bismuth gold oxide (BiAu₃O₆) [C2/m] by r²SCAN => mean Bader basin volume (Bi) 17.3 Å³, mean Bader basin volume (Au) 18.7 Å³, mean Bader basin volume (O) 12.1 Å³